Simulation summary

formula	space group	functional	formation energy [eV atom⁻¹]
C13H13N3O2	P2_1, #4	r2SCAN+rVV10	-0.19
BaCoPuS3	Cmcm, #63	r2SCAN	-1.79
Nb14MoSn	P4/mmm	r2SCAN	-0.04
K3USn2Te6	C2/m, #12	r2SCAN+rVV10	-0.89
CsPbGaTe3	Cmcm, #63	r2SCAN+rVV10	-0.72
CrRu4Ga3	I4/mmm	r2SCAN	-0.28
LaCrO4F	C2/m	r2SCAN	-2.87
Sr6Sb2PS	P2_1/c, #14	r2SCAN+rVV10	-1.40
PuNi3	R-3m, #166	r2SCAN	-0.25
CsNa3TiO4	P-1, #2	r2SCAN	-2.29
C28H22Cl4O4	P-1, #2	r2SCAN+rVV10	-0.17
SrScRuO6	P312, #149	r2SCAN	-2.14
K2PuNb3O12	R-3m, #166	r2SCAN	-2.63
V2MoCo9	P4/mmm, #123	r2SCAN	0.04
V2O2F3	Cc, #9	r2SCAN+U	-2.85
BaYCu2O5	P4/mmm	r2SCAN	-2.12
V4MnRu	P4/mmm, #123	r2SCAN	-0.28
C11H10ClNO3	P2_1, #4	r2SCAN+rVV10	-0.29
KRaPS4	Pnma, #62	r2SCAN+rVV10	-1.37
La4SiSb	C2/c, #15	r2SCAN	-0.76
Rb6O(PO4)Cl	F-43m, #216	r2SCAN	-1.98
NbRuRhSn	I-4m2, #119	r2SCAN	-0.41
PbLaPaO2	I4mm, #107	r2SCAN	-2.64
AgHgNiF6	C2/c	r2SCAN+U	-1.71
HgNb2O6	C2/m	r2SCAN	-2.34
Sr3Pt2Ga9	Immm, #71	r2SCAN	-0.60
Mg9In4	I4/m, #87	r2SCAN	-0.10
CaZnPI	R-3m	r2SCAN+rVV10	-1.18
LaAg4Si2	Cmmm	r2SCAN	-0.31
CuZnNiF6	P4_2nm, #102	r2SCAN+U	-2.25
TaNb2Mo2	Cmcm, #63	r2SCAN	-0.13
Na3In3GeI8	R-3m, #166	r2SCAN+rVV10	-0.81